Calculated properties

Task: estimate the r2SCAN on r2SCAN+rVV10 geometries result for a nonpolar o-phase (Pbcn) ZrO2 (101) film with 8 layers of metal ions and vacuum on both sides (indexed in a 5.0 × 5.6 × 5.2 Å basis, double-sided H2O adsorption, 2 per side per 41 Å² cell) (remark: not checked against measurements; the Pbcn crystal isn't quite a minimum; it may have no barrier to the lower form; sensitive to the arrangement of H; only metastable).
Answer: magnitude of the vacuum-level step across the film 0.00 eV

Q: What does LDA + Kubo-Greenwood on PBEsol geometries give for nitrogen atoms inserted at random interstitial positions in cubic IrAl [#221] (6.1 per 100 host sites, initial site from a DFT search, static lattice, directionally averaged) (remark: not checked against measurements; spin-orbit coupling, which is left out, would probably raise it; the interstitials may not be on their most stable site; another site could change it twofold or more; many interstitials left their starting site; a cell changed shape, which a film might not allow; not fully relaxed)?
A: The residual electrical resistivity is 101 μΩ cm and the specific residual resistivity of the defects ρ0/c is 16 μΩ cm per % of sites.